With DFT (PBEsol), we obtain for Ru on the Sc sublattice at the Σ3 (112)[1-10] symmetric tilt GB of Cu3Au-structured Al3Sc (one solute per 1.64 nm² of boundary area) (remark: not checked against measurements; the cut leaves faces that lie above the crystal's plain ones) a solute-induced change in the work of separation per solute atom in the Rice-Wang model, lowest-energy site on either fracture surface (negative = embrittling) of -0.59 eV.

With DFT (PBEsol), we obtain for Pd-doped Σ11 (113)[1-10] symmetric tilt grain boundary in fcc Ir (one solute per 0.86 nm² of boundary area) (remark: only its sign in r2SCAN was checked against measurements) a Rice-Wang change in work of separation per solute atom, solute left in its as-cleaved position (negative if embrittling) of -0.73 eV.

With DFT (PBEsol), we obtain for tantalum at the Σ9 (114)[1-10] symmetric tilt grain boundary in fcc copper (one solute per 1.08 nm² of boundary area) (remark: only its sign in r2SCAN was checked against measurements) a Rice-Wang change in work of separation per solute atom, solute left in its as-cleaved position (negative if embrittling) of 0.58 eV.

With DFT (PBEsol), we obtain for Sn_Al at the Σ3 (111)[1-10] STGB in CsCl-type RuAl (one solute per 0.62 nm² of boundary area) (remark: not checked against measurements; the fracture surfaces are metastable) a solute-induced change in the work of separation per solute atom in the Rice-Wang model, lowest-energy site on either fracture surface (negative = embrittling) of -1.29 eV.

Calculations on interstitial F at the coincidence interface of tetragonal MoSi2(110) with N-terminated wurtzite AlN(000-1) (area per solute 0.71 nm², supercell with 4:9 surface cells, rotation angle 0.1°, in-plane strains in AlN of -2.8% and -3.1%) with DFT (PBEsol) (remark: the same calculation in r2SCAN missed its lab check; an idealized interface, with no sites tried inside the AlN; a lower, rearranged form isn't counted; a lower, rearranged form on a fracture surface isn't counted; the conductor would break within itself first; the fracture surfaces are metastable; includes a transfer of charge that parted faces wouldn't have) yield an effect of solute on work of separation, per solute atom, Rice-Wang (positive = cohesion-enhancing, negative = embrittling), AlN-side fracture surface carrying the solute of 0.55 eV.

Calculations on nitrogen at the coincidence-lattice interface of molybdenum (110) with the (0001) face of β-phase Si3N4 (area per solute 1.05 nm², supercell with 15:2 surface cells, rotation angle 19.5°, in-plane strains in Si3N4 of 3.6% and 1.5%) with RPBE (remark: the same calculation in r2SCAN missed its lab check; an idealized interface, with no sites tried inside the Si3N4; the fracture surfaces are metastable; the parted face has a broken bond, near which the guest sits; includes a transfer of charge that parted faces wouldn't have) yield an effect of solute on work of separation, per solute atom, Rice-Wang (positive = cohesion-enhancing, negative = embrittling), Si3N4-side fracture surface carrying the solute of 0.77 eV.

Calculations on an atom of copper replacing nickel at the coincidence interface joining the (110) face of NiAl to the (0001) face of ruthenium (1 solute per 0.93 nm², 8:15 surface unit cell match, twist angle 30°, Ru strain -0.2% and -2.2%) with RPBE (remark: the same calculation in r2SCAN missed its lab check; an idealized interface, with no sites tried inside the Ru; the conductor would break within itself first) yield an effect of solute on work of separation, per solute atom, Rice-Wang (positive = cohesion-enhancing, negative = embrittling), NiAl-side fracture surface carrying the solute of -0.02 eV.

Calculations on Ta substituting for Al at the Σ5 (310)[001] symmetric tilt grain boundary in θ-CuAl2 (one solute atom per 0.91 nm²) with DFT (PBEsol) (remark: not checked against measurements) yield a Rice-Wang change in work of separation per solute atom, solute left in its as-cleaved position (negative if embrittling) of 0.57 eV.

Calculations on Ta at the coincidence interface of Rh(111) with two sheets of graphene (one solute atom per 0.81 nm², matched at 13:16 surface cells, rotated by 13.9°, graphene strained by -1.6% and -1.6%) with rev-vdW-DF2 (remark: the same calculation in r2SCAN missed its lab check; an idealized interface, with no sites tried inside the graphene) yield a Rice-Wang strengthening energy per solute atom (positive = strengthening, negative = embrittling), solute remaining on the Rh surface of 0.03 eV.

Calculations on interfacial V in the Cu(111)/Ta-TaN(0001) coincidence interface (Ta-terminated TaN, WC structure type) (area per solute 0.66 nm², supercell with 4:3 surface cells, rotation angle 30°, in-plane strains in TaN of -0.6% and -0.6%) with DFT (PBEsol) (remark: the same calculation in r2SCAN missed its lab check; an idealized interface, with no sites tried inside the TaN; the conductor would break within itself first) yield a Rice-Wang strengthening energy per solute atom (positive = strengthening, negative = embrittling), solute remaining on the Cu surface of 0.55 eV.

With DFT (r2SCAN), we obtain for Pt at the Σ17 (530)[001] symmetric tilt grain boundary in bcc Mo (one solute atom per 0.87 nm²) (remark: only its sign was checked against measurements) a solute-induced change in the work of separation per solute atom in the Rice-Wang model, lowest-energy site on either fracture surface (negative = embrittling) of -0.38 eV and a solute-induced change in work of separation, with the solute at its most stable site on either fracture surface of -0.07 J m⁻².

Calculations on substitutional W on the Ti site at the coherent C54 TiSi2(001)/O-terminated α-quartz SiO2(0001) interface (0.59 nm² per solute atom, 1:1 coincidence of surface unit cells, 0.1° in-plane rotation, strain in SiO2 of -2.9% and -3.4%, a-axis shortest and c-axis longest) with DFT (PBEsol) (remark: the same calculation in r2SCAN missed its lab check; an idealized interface, with no sites tried inside the SiO2; the conductor would break within itself first; the fracture surfaces are metastable; the bare oxygen-rich face may have a lower form) yield an effect of solute on work of separation, per solute atom, Rice-Wang (positive = cohesion-enhancing, negative = embrittling), TiSi2-side fracture surface carrying the solute of -0.23 eV.

Calculations on niobium at the (11-22)[1-100] symmetric tilt grain boundary in hcp ruthenium (one solute per 0.95 nm² of boundary area) with RPBE (remark: only its sign in r2SCAN was checked against measurements) yield a solute-induced change in the work of separation per solute atom in the Rice-Wang model, lowest-energy site on either fracture surface (negative = embrittling) of 0.01 eV.

With DFT (PBEsol), we obtain for chlorine at the Σ9 (221)[1-10] symmetric tilt grain boundary in bcc tungsten (one solute per 0.90 nm² of boundary area) (remark: only its sign in r2SCAN was checked against measurements) a Rice-Wang change in work of separation per solute atom, solute left in its as-cleaved position (negative if embrittling) of -3.36 eV.